Calculated properties

crystal & symmetry & functional & remark & formation energy per atom [eV atom⁻¹] \\
\hline
La6SbAs2Te3 & C2/m & DFT-PBEsol & - & -1.53 \\
TaCuAl & P-62m & DFT-PBEsol & - & -0.10 \\
Sc$_{6}$Bi$_{3}$SbTe$_{2}$ & C2, #5 & DFT-r2SCAN & - & -1.07 \\
CaZnO$_{2}$ & P4/mmm, #123 & r2SCAN+rVV10 & - & -2.26 \\
Na3Ba2CaP2Bi & Amm2 & DFT-r2SCAN & - & -0.93 \\
NbRuIrMo & Pmmm, #47 & vdW-DF-C09 & - & -0.24 \\
Sr$_{2}$Pd & I4/mcm, #140 & OFR2 & doubtful: it includes the strain energy of another functional's geometry & -0.36 \\
RhAl$_{3}$ & Pm-3n, #223 & rVV10 & - & -0.57 \\
SrNi$_{3}$ZnAl & P2/m, #10 & MACE-MPA-0 (machine-learned potential) & - & -0.28 \\
LuCoSi & P4/nmm, #129 & PET-OMat-S (machine-learned potential) & - & -0.76 \\
V$_{5}$Pd & Cmmm, #65 & RPA@r2SCAN & - & -0.11 \\
Ca$_{2}$S$_{3}$O$_{3}$ & C2, #5 & r2SCAN+D3(BJ)-ATM & - & -1.61 \\
Ag$_{5}$H$_{4}$F & R-3m, #166 & DFT-HSE06 & - & 0.01 \\
MnNi$_{5}$Sn$_{2}$N$_{2}$ & I4/mmm, #139 & DFT-PBEsol & - & -0.13 \\
Ag2HgSiSe4 & Pmn21 & MACE-MPA-0 (machine-learned potential) & - & -0.29 \\
CaAg$_{3}$Si$_{2}$ & Cmmm, #65 & DFT-HSE06 & - & -0.05 \\